First-principles data

F-covered amorphous SiO$_2$ (4.1 F atoms/nm²), reaction Si* + F* + Hacac(g) → Si(acac)* + HF(g) at a top Si atom (originally bonded to 3 O and 1 F), 1.45 nm² supercell; ωB97M-V//r2SCAN+rVV10 (remark: not checked against measurements; a state may be metastable; one patch of a glass that a learned potential made); ligand-uptake reaction energy: 0.33 eV